Simulation summary

bare Cu(111) versus β-Si3N4(0001) with 6.0 OH and 6.0 NH per nm², initial uptake of bis(cyclopentadienyl)dimethylhafnium with no inhibitor, precursor partial pressure 10 Pa; transition-state theory on r2SCAN+rVV10 (no better than guessing on published processes) (remark: this method missed its lab check on sticking probabilities; first steps on ideal surfaces, not a film's selectivity; the limits are for a further step that takes 1 s or no time; the slab has a lower form; this approach missed its lab check on selectivity; uptake on Cu(111) may be too high); lower limit of log10(uptake rate on Cu(111) / uptake rate on hydroxylated Si3N4) at 150 °C -3.2; lower limit of log10(uptake rate on Cu(111) / uptake rate on hydroxylated Si3N4) at 250 °C -2.4; lower limit of log10(uptake rate on Cu(111) / uptake rate on hydroxylated Si3N4) at 350 °C -1.8; upper limit of log10 of the uptake rate on Cu(111) over that on hydroxylated Si3N4 at 150 °C 0.7; upper limit of log10 of the uptake rate on Cu(111) over that on hydroxylated Si3N4 at 250 °C 0.6; upper limit of log10 of the uptake rate on Cu(111) over that on hydroxylated Si3N4 at 350 °C 0.5